InHfPd$_2$ in #123 / r²SCAN / DOS(E$_F$) (with SOC): 0.48 per eV per atom